Simulation summary

Task: estimate the G0W0 from r²SCAN, with spin-orbit coupling where it matters, averaged at 300 K, over all directions result for Ag2ZnSiO4 in Pc.
Answer: average electron effective mass (G0W0) 0.349 m_e

Q: What does Boltzmann equation in the hybrid HSE06 give for double perovskite barium nickel tungstate?
A: The relative weight of the Wigner coherence term in κ_lat at 300 K (BTE with the HSE06 hybrid functional) is 5.08 % and the average phonon linewidth as a percentage of frequency at 300 K from a BTE calculation at the HSE06 level is 1.48 %.